PbPt2SrGe [P4/nmm] by PBEsol => volume 21.7 Å³/atom
TiMgN2 [Pnma] by r2SCAN => density 3.636 g/cm³, mean distance to the nearest neighbour 1.976 Å, lattice constant a 6.074 Å, lattice constant b 4.255 Å, lattice constant c 7.081 Å, mean distance from the Mg site to its 4 nearest neighbours 2.121 Å
Nb2MoNi [P4/mmm] by r2SCAN => bulk modulus 209 GPa
B4N2PSb [Cm] by vdW-DF-cx => density of states within about 0.2 eV of the Fermi level 0.144 states/eV per atom
TiTa2NiAl8 [Fmmm], Fmmm order with 80% unlike pairs by r2SCAN => calculated band gap 0.00 eV
Sn2Si2CGe3 [Cmm2], +4.5% shear deformation between [001] and [010] by MS-PBEl => calculated band gap 0.00 eV
cinnabar-type HgO, [11-20] axis strained uniaxially by +2% by r2SCAN+D3(BJ) => energy relative to the unstrained cell 0.730 meV/atom, uniaxial stress, positive in tension 0.827 GPa
Al4Cu5Co [P3m1] by r2SCAN => density 6.181 g/cm³, mean distance to the nearest neighbour 2.562 Å, lattice constant a 2.664 Å, lattice constant c 21.18 Å, mean distance from the Co site to its 12 nearest neighbours 2.604 Å
Ge7C [P-43m] by GFN1-xTB (tight binding) => calculated band gap 0.00 eV
Hf3Rh4Ni [P4/mmm] by PET-OMat-S (machine-learned potential) => bulk modulus 179 GPa
CuCo3Ru [R3m] by PET-OMat-S (machine-learned potential) (remark: without LO-TO splitting) => top optical phonon 271 cm-1
SrCuIn3 [I4mm] by PBEsol => lowest optical phonon at the zone centre (negative if imaginary) 61.62 cm⁻¹
MnBeO2 [I-42d], at the lattice parameters of BeMgO2 by HSE06 => calculated band gap 2.96 eV
Ga6TeSe2S3 [P3m1] by HSE06+D3 => calculated smallest direct gap 0.865 eV
KCs2AsF6 [Fm-3m] by PBEsol => density 4.214 g/cm³, mean distance to the nearest neighbour 2.347 Å, lattice constant a 9.199 Å, mean distance from the K site to its 6 nearest neighbours 2.541 Å
GdCo2Ge2 [I4/mmm] by HSE06 (remark: not the ground state) => calculated band gap 0.00 eV